Simulation summary

With r2SCAN+rVV10, against HSE06's band edges, we obtain for P on S's site in ZnBeS2 (I-42d) a height of the impurity acceptor level above the valence-band edge of 1.34 eV and a depth of the defect's deepest level from the nearer band edge of 1.34 eV.

Calculations on the point defect P_S in Be2 Ga2 S5 (P4̄, tetragonal) with r2SCAN+rVV10, against HSE06's band edges yield a height of the impurity acceptor level above the valence-band edge of 0.58 eV and a depth of the defect's deepest level from the nearer band edge of 0.58 eV.